DFT-HSE06 gives an Ag-on-Al substitution ($\mathrm{Ag_{Al}}$) in AlN (in its lowest form at each charge) (remark: it may have changed its form; not checked against measurements) a formation energy at -2% (001) biaxial strain relative to the unstrained crystal, q = 0 of 250 meV.
DFT-HSE06 gives interstitial Ir in 4H-SiC [P63mc] (in its lowest form at each charge) (remark: a charge isn't stable at this strain; not checked against measurements) a formation energy at -2% (001) biaxial strain relative to the unstrained crystal, q = 0 of 1246 meV.
DFT-HSE06 gives a vacancy–vacancy defect pair ($\mathrm{V_{O}}$–$\mathrm{V_{Al}}$) in rhombohedral LaAlO$_3$ [R$\bar{3}$c, no. 167] (in its lowest form at each charge) (remark: rough, as the host's stress is far from linear; the supercell may bias an open shell's anisotropy; it may have changed its form; not checked against measurements) a formation energy at -2% (001) biaxial strain relative to the unstrained crystal, charge state -2, Fermi level at the valence band maximum of 43 meV.